Simulation summary

Q: What does PBEsol+D3(BJ) give for the Zn2HgTe3(010) surface (Cc) (6.6 Å thick film)?
A: The ionization potential (IP) is 5.21 eV.

Q: What does HSE give for AgCa2O6I (R3)?
A: The calculated HOMO-LUMO energy gap ΔE_HL is 2.865 eV.

Task: estimate the r²SCAN result for the Al3NiCo2(11-20) surface (P3m1) (4.0 Å thick film).
Answer: net magnetization 0.59 μB/atom

Task: estimate the r2SCAN+D3(BJ) result for Zr4O4TeS3 (I4mm).
Answer: hole effective mass (harmonic mean over directions) 0.554 mₑ